Simulation summary

Crystal & Space group & System & Theory & Remark & Hole eff. mass (directional harmonic avg.) [m0] \\
\hline
Cs2PbZnBr6 & P4/mmm & - & PBEsol & - & 0.194 \\
SnGe$_{2}$O$_{6}$ & C2, No. 5 & (001) plane strained biaxially by +1.2% & r2SCAN & doubtful & 4.521 \\